formula, space group, case, theory, result
InNaSc₂Se₄, P2/m, -, r2SCAN, mean distance between the sodium site and the 6 closest atoms 3.105 Å
In2Al4As5Bi, P3m1, "-2.25% biaxial strain in the (0001) plane, other dimensions held", r2SCAN, calculated Eg (direct) 0.297 eV
B₂CrV, Amm2, +0.75% biaxial strain in the (001) plane, PET-OMAD-S (machine-learned potential), average volume per atom 9 Å³ per atom
PtSiTa, F-43m, -, PBEsol, DOS within ~0.2 eV of EF 1.201 states/eV per atom; average band velocity magnitude at EF 2.646 10⁵ m/s; energy difference ΔE with respect to the Pnma phase 432.6 meV per atom